First-principles data

crystal; symmetry; observed; functional; enthalpy of formation [eV atom⁻¹]
Mg3HfNi8Ga4; Pm-3m; -; r²SCAN; -0.36
TeO2; P-421m; TeO2 (P41212): formation enthalpy = -77.69 kcal/mol (298 K); HSE06+D3; -0.97